Simulation summary

When a Zn atom (neighbours O at 1.95, 1.96, 2.02 and 2.10 Å; H at 1.86 Å; nearest metal Zn at 2.88 Å; 1.86 Å from the defect) at interstitial H (charge 0; as H on metal; nearest metals Zn at 1.9 Å, Zn at 1.9 Å, Zn at 2.8 Å, Ga at 2.9 Å and Ga at 3.4 Å) in amorphous Ga-Zn oxide (Ga:Zn = 1:2) is calculated with HSE06 on r²SCAN geometries (remark: a learned potential made the glass; the structure isn't a minimum in HSE06; the isotropic part lacks core polarization; this form is never the stable one in HSE06), the Fermi contact term a_iso for ⁶⁷Zn is -36.1 MHz, the smallest-magnitude principal value of the ⁶⁷Zn hyperfine tensor is -22.7 MHz, the principal value of A(⁶⁷Zn) with the second-largest magnitude is -39.4 MHz and the principal ⁶⁷Zn HFCC (largest in magnitude) is -46.3 MHz.
When BN on the Si-terminated IrSi(011) surface (axes b < a < c) is calculated with RPBE//rev-vdW-DF2 (remark: the same calculation in rev-vdW-DF2 missed its lab check), the reaction energy to form it from the gases BH₃, NH₃ and H₂ is -0.25 eV.
We ran ωB97M-V/SMD//B3LYP-D4 on the aqueous cleavage of the Si-O bond of SiF2-O in the ring SiF2O(SiH2O)4 (a cluster model of SiO2) by water (helped by H3PO4) (associative pathway, 3 additional explicit waters, etchant concentration 1 mol/L) (remark: this method missed its lab check) and found that its free energy of the pre-reaction complex with respect to the isolated reactants at 25 °C is 24.0 kJ mol⁻¹, its free energy of TS1 (Si–O formation with H transfer) relative to the isolated reactants at 25 °C is 54.3 kJ mol⁻¹, its ΔG for forming the first intermediate, an adduct, from the separate reactants at 25 °C is 45.3 kJ mol⁻¹, its ΔG of the second intermediate vs. separated reactants (adduct, 25 °C) is 46.2 kJ mol⁻¹, its ΔG(separated reactants → Si-O cleavage TS3) at 25 °C is 60.2 kJ mol⁻¹ and its ΔG of the product complex vs. separated reactants (25 °C) is 23.0 kJ mol⁻¹.
We ran ωB97M-V//ωB97X-D3(BJ) on gaseous W((CH3)3CNH)Cl4 and found that its GS spin multiplicity is 2.
We ran ωB97X-D3(BJ) on the transition state for the gas-phase silylation reaction Zn(C₂H₅)₂ + SiH₄ → Zn(C₂H₅)(SiH₃) + C₂H₆ (singlet PES) and found that its absolute value of the imaginary frequency is 1449 cm⁻¹, its Zn···H separation in the additional bonding contact between the reactants is 1.61 Å, its MBO(Zn–H) for the additional bond between reactants 1 and 2 is 0.31 and its total Hirshfeld charge of the reactant 1 fragment is 0.10 e.
When one H2O molecule in amorphous phase of Si₂N₂O (at the bottleneck in one periodic cell, closest contact 1.62 Å between H of the gas and O of the glass, opening centred 1.94 Å from the nearest atom of the undisturbed structure) is calculated with PBE0-D3(BJ) on r²SCAN+rVV10 geometries (remark: not checked against measurements; a learned potential made the glass; for the intact gas, which may also react with the glass; the gas reacts beyond the saddle), the activation energy of permeability (peak of the lowest-barrier path across the glass, gas-phase reference) is 2.31 eV and the percolation barrier for diffusion through the glass, measured from the deepest site is 2.99 eV.
We ran PBEsol on r²SCAN+rVV10 geometries on the Ruddlesden-Popper phase Sr₃Ti₂O₇ (I4/mmm film, (001) orientation, biaxial strain of +0.5%, a ≤ b along the ideal Ruddlesden-Popper axes) (remark: not checked against measurements) and found that its average Born effective charge of O along the a axis is -3.05 e, its bb component of the Born effective charge tensor averaged over O sites is -3.05 e and its Born effective charge along c averaged over all O ions is -2.84 e.
When a surface Mo atom (bonded to 10 Mo, and to C of the adsorbate; level with the adsorbate-free surface's top heavy atom; one of 2 alike) beside intact adsorbed aniline on bare Mo(110) (coverage 0.89 per nm²) is calculated with RPBE ΔSCF on r²SCAN+rVV10 geometries (remark: its lab check passed, but had no case like this), the binding energy E_b of the molybdenum 3d5/2 level with respect to the Fermi energy after calibration to one experimental line is 227.68 eV and the ΔBE(Mo 3d5/2) vs. the substrate peak is -0.21 eV.
We ran LAK on r²SCAN geometries on an In atom (bonded to 6 O at 2.09 to 2.39 Å) in amorphous In-Ga oxide (In:Ga = 1:1) (defect-free, quenched sample 3) (remark: such values missed their lab check, which had only other elements; a learned potential made the glass) and found that its ¹¹⁵In NQCC (C_Q) is -156 MHz.
When an As atom (bonded to 1 Al at 2.45 Å and 3 Ga at 2.46 Å; 7.8 Å into the Al0.25Ga0.75As from the interface) in a stack of pseudomorphic Al₀.₂₅Ga₀.₇₅As/GaAs(001) is calculated with HSE06 ΔSCF (remark: atoms' shifts narrowly missed their lab check; one small model of the interface; the alloy is an ordered stand-in; includes this model's interface dipole), the As 3d XPS peak shift toward higher binding energy from the average position inside the GaAs is -0.03 eV.
We ran HSE06 on r²SCAN+rVV10 geometries on a rutile cell of 8 TiO₂ formula units with substitution of 2 V for Ti and 2 N for O (minimum-energy configuration among those examined, symmetry P1, at zero applied stress) (remark: not checked against measurements) and found that its calculated band-gap energy is 2.78 eV.
We ran PBE0-D3(BJ)//ωB97X-D3(BJ) on the gas-phase dissociative electron attachment e⁻ + c-C4H7F → C4H7⁻ (SMILES [CH]1CCC1) + F (parent molecule: fluorocyclobutane) (remark: not checked against measurements) and found that its thermochemical threshold at 0 K is 5.08 eV.
We ran HISS on near-interface H interstitial in SiO₂/Si(111) (1.2 Å inside a-SiO₂ from interface 2, coordinated by 1 O (q = +1) or 1 Si (q = -1)) (remark: one site in one model; the same calculation in HSE06 missed its lab check) and found that its Fermi energy relative to the Si VBM at which charge states +1 and -1 are equally stable is 0.95 eV.
We ran RPBE//rev-vdW-DF2 on the reaction TaCp(CO)3* → Ta(CO)3* + (Cp)* on Al-terminated Al3Ta(110) (remark: the path may rise further; only an estimate, as no saddle converged) and found that its intrinsic activation energy of the surface step, from the adsorbed reactant is 1.53 eV.
We ran r²SCAN+rVV10//rev-vdW-DF2 on the breakup of surface-bound SiHOCH(CH₃)₂ into surface-bound SiOCH(CH₃)₂ and H fragments on (021)-oriented, Si-terminated C49 TiSi₂ (crystal axes chosen so that a < c < b) (remark: not checked against measurements; the surface itself rearranges) and found that its reaction energy with each species adsorbed separately is -0.72 eV.
When Lu-doped wurtzite Al₀.₈₃Sc₀.₁₇N with Lu on 4.17% of cation sites (stress-free, Al₃₈Sc₈Lu₂N₄₈ SQS supercell, one configuration) is calculated with PBEsol (remark: the same calculation in r2SCAN+rVV10 missed its lab check), the ε_∞ perpendicular to c is 5.12 and the ε_∞ parallel to c is 5.35.
We ran ωB97M-V//r²SCAN+rVV10 on the reaction [C4H10O3P]* + Ru(chd)(CO)3 → [C4H10O3P]Ru(chd)(CO)2* + CO (Ru(chd)(CO)3 = tricarbonyl(1,3-cyclohexadiene)ruthenium) at a full inhibitor layer of butylphosphonic acid (bound by BuPO3H2 + OH* → PC4H10O3* + H2O; 3.4 per nm²), less one molecule per cell, on amorphous SiO2 with 4.1 OH per nm² (1.45 nm² cell) (remark: not checked against measurements; one patch of a glass that a learned potential made; the slab has a lower form) and found that its reaction energy from the separated reactants to the adsorbed products is 0.27 eV and its reaction energy between isolated reactants and isolated products is 0.49 eV.
We ran r²SCAN-D4//PBE0-D3(BJ) on the gas-phase reaction Ti(NEtMe)4 + H2 → TiH(NEtMe)3 + HNEtMe (remark: not checked against measurements) and found that its Δ‡H (one step, 298 K, from separated reactants) is 107.9 kJ mol⁻¹.
We ran scalar-relativistic PBE0 on a pair of neutral Nb and Hg atoms in vacuum (lowest electronic state found, relative to the separated-atom limit) (remark: not checked against measurements) and found that its interaction energy ΔE_int at 2.4 Å is 0.357 eV, its interaction energy ΔE_int at 2.6 Å is -0.157 eV and its interaction energy ΔE_int at 2.8 Å is -0.329 eV.
When initially unpassivated copper (100) surface with oxygen adsorbed to an areal density of 3.9 atoms/nm² (1.01 nm² slab cell) is calculated with r²SCAN+rVV10 (remark: from a provisional projection), the average ICOHP of the O-Cu bonds for added O coordinated to 4 Cu is -1.83 eV and the ICOBI bond index of the O–Cu bonds, averaged over added O with Cu coordination number 4 is 0.22.
When the gas-phase ion-pair formation e⁻ + Ta(NtBu)(NEtMe)2 → Ta(NEtMe)2⁺ (rearranged) + NtBu⁻ + e⁻ is calculated with ωB97M-V//ωB97X-D3(BJ) (remark: not checked against measurements; a ground state's spin is unsure), the thermochemical threshold at 0 K is 11.10 eV.
We ran HSE06 on r²SCAN geometries on an O atom (bonded to 1 In, 1 Ga and 1 Zn; 3.09 Å from the defect) at an O vacancy holding one H (charge -1; as H on metal; the missing O was bonded to 3 Ga; nearest metals Ga at 1.4 Å, Zn at 2.0 Å, Ga at 2.3 Å, Zn at 3.0 Å and Ga at 3.2 Å) in amorphous 1:2:1 indium-gallium-zinc oxide (remark: such values missed their lab check; a learned potential made the glass; metals trap two of the electrons, and in HSE06 such forms are almost never as stable as charge +1) and found that its NQCC C_Q for ¹⁷O is 4.69 MHz.
We ran HSE06 on r²SCAN geometries on a Ga atom (bonded to 4 O; 3.95 Å from the defect) at interstitial H (charge -1; as a hydroxyl; nearest metals Zn at 2.6 Å, In at 2.6 Å, In at 2.7 Å, Ga at 3.0 Å and Ga at 3.1 Å) in amorphous 1:3:2 indium-gallium-zinc oxide (remark: such values missed their lab check; a learned potential made the glass; metals trap two of the electrons, and in HSE06 such forms are almost never as stable as charge +1) and found that its gallium-71 quadrupolar coupling C_Q is -25.0 MHz.
We ran PBE0-D3(BJ)//ωB97X-D3(BJ) on gaseous BMe2(NEt2) (name: (diethylamino)dimethylborane) (remark: not checked against measurements) and found that its IP_ad is 8.03 eV.
We ran r²SCAN + T-matrix and Boltzmann transport on a vacant N lattice site in 2H-AlN (q = +1, defect density 1×10²⁰ cm⁻³, without phonon-carrier scattering, orientational average) (remark: this method missed its lab check on dopants that give free carriers; the defect's scattering is probably a little low; a lower structure may have been missed; this charge state may not be the stable one) and found that its lattice thermal conductivity κ_L at room temperature for a boundary mean free path of 20 nm is 28.9 W/(m K), its lattice thermal conductivity κ_L at room temperature for a boundary mean free path of 100 nm is 60.2 W/(m K) and its lattice thermal conductivity κ_L at room temperature for a boundary mean free path of 1000 nm is 109 W/(m K).
We ran r²SCAN on r²SCAN+rVV10 geometries on a C atom (bonded to H and 2 C, and to Ir of the surface) of intact adsorbed hexafluoroacetylacetone (enol) on Ir(111), with a quarter layer of O in fcc hollows (2×2) (coverage 0.98 per nm²) (remark: a bond of the surface opens) and found that its ground-state QTAIM charge of C is -0.10 e, its final-state Bader charge of C, including the core-hole charge is -1.00 e and its Bader electron gain ΔN of the adsorbate in response to core ionization (overestimates the transferred charge) is 0.79.
When the reaction RhCp(CO)2* + O* → Rh(cyclo[CCHCHCHCH])(CO)2* + OH* on Rh(111) precovered with 10.2 O per nm² (slab cell with a surface area of 1.57 nm²) is calculated with RPBE//rev-vdW-DF2 (remark: the clean surface's cell may differ in width; it binds differently on the clean surface), the E_TS(covered) − E_TS(clean), both relative to the gas phase is 3.35 eV.
We ran HSE06-D3(BJ)//r²SCAN+rVV10 on the etch step (*Si)GeCl3 + Cl(g) → *Si• + GeCl4(g) (Cl• breaking the last Ge-Si back bond, from the Ge side; once the site has reacted with 2 Cl2; Ge in place of the reacting Si atom) on Si(100)-(2×1) slab fully Cl-capped at the dimers, one Cl per dimer atom (1.18 nm² slab cell) (remark: not checked against measurements; includes the strain of a crowded layer; its electronic state is in doubt) and found that its reaction energy of the product desorption step is 0.42 eV.
When the gas-phase dissociative electron attachment e⁻ + InMe2F → InMeF⁻ + CH3 is calculated with ωB97M-V//ωB97X-D3(BJ) (remark: not checked against measurements), the thermochemical threshold at 0 K is 0.79 eV.
When polar orthorhombic (Pca21) Hf0.5Zr0.5O2 with Ge on 6.25% of the cation sites ((001) film at +1% biaxial strain, one quasi-random Hf15Zr15Ge2O64 cell, uniform polarization reversal with oxygen crossing the cation planes, through Pbcm) is calculated with r²SCAN (remark: not checked against measurements), the polarization switching barrier is 205.0 meV per formula unit, the reaction energy of polarization switching, E_final − E_initial, without dopant rearrangement is -0.8 meV per formula unit and the P_sp (half the switching charge along c) is 81.6 μC/cm².
We ran LAK on r²SCAN geometries on an O atom (bonded to 3 In and 1 Zn; 2.77 Å from the defect) at an O vacancy holding one H (charge +1; as H on metal; the missing O was bonded to 3 In and 1 Zn; nearest metals In at 2.0 Å, In at 2.2 Å, Zn at 2.2 Å, In at 2.7 Å and In at 3.5 Å) in amorphous 5:1:3 indium-gallium-zinc oxide (remark: such values missed their lab check; a learned potential made the glass) and found that its NQCC C_Q for ¹⁷O is -2.77 MHz.
We ran rev-vdW-DF2 on the surface reaction CHCC_ads → CH_ads + C2_ads at the Al-terminated (001) surface of θ-CuAl₂ (remark: this method missed its lab check; the surface itself rearranges) and found that its intrinsic activation energy of the surface step, from the adsorbed reactant is 1.29 eV.